DFT results

Q: What does r²SCAN give for NaPd3Ge2 (Imma, #74)?
A: The width of the hyperbolic frequency range is 0.00 eV and the ⟨ε2^inter⟩ (800–2500 nm) is 27.

Task: estimate the r²SCAN result for MgPd2Ga (Cmcm, #63).
Answer: width of the hyperbolic frequency range 0.00 eV and ⟨ε2^inter⟩ (800–2500 nm) 15

Task: estimate the r²SCAN result for HfCu4Zn4 (I4/mmm).
Answer: width of the hyperbolic frequency range 0.00 eV and ⟨ε2^inter⟩ (800–2500 nm) 39

Q: What does r²SCAN give for MgPt4CuAl2 (R-3m)?
A: The width of the hyperbolic frequency range is 0.00 eV and the ⟨ε2^inter⟩ (800–2500 nm) is 14.

Task: estimate the r²SCAN result for Mg3PdIn2 (Cmmm, #65).
Answer: width of the hyperbolic frequency range 0.00 eV and ⟨ε2^inter⟩ (800–2500 nm) 54

Task: estimate the r²SCAN result for NiCu2Zn6 (P-3m1).
Answer: width of the hyperbolic frequency range 0.00 eV and ⟨ε2^inter⟩ (800–2500 nm) 33

Q: What does r2SCAN+rVV10 give for KCePdSe3 (P21/m)?
A: The width of the hyperbolic frequency range is 0.12 eV and the ⟨ε2^inter⟩ (800–2500 nm) is 5.7.

Task: estimate the r²SCAN result for VRuRhPt (Pmmm, #47).
Answer: width of the hyperbolic frequency range 0.00 eV and ⟨ε2^inter⟩ (800–2500 nm) 67